Calculated properties

## reaction Ru(EtCp)(dmpd)* → Ru(cyclo[C(CHCH3)CHCHCHCH])(dmpd)* + H* on Ru(0001) precovered with 7.5 O per nm², 1.59 nm² cell, dmpd: 2,4-dimethylpentadienyl
RPBE//rev-vdW-DF2 results
remark: the barrier may be too high, as the path starts above the reactants' lowest state
ΔEa,app (covered − clean), with gas-phase reference states: 0.38 eV